Al$_{3}$Zn$_{6}$AuAg$_{2}$La$_{12}$ (#12) | r²SCAN+SOC (remark: doubtful: it includes the strain energy of another functional's geometry) | enthalpy of mixing ΔH$_{mix}$ from the C2/m end members La$_{4}$AgZn$_{2}$Al and La$_{4}$AuZn$_{2}$Al -1.497 meV/atom